[DFT (LDA)] CSi₃ (space group P3m1, no. 156), (112̄0) surface, 5.1 Å thin film (remark: doubtful: it includes the strain energy of another functional's geometry): E_surf = 1.22 J/m2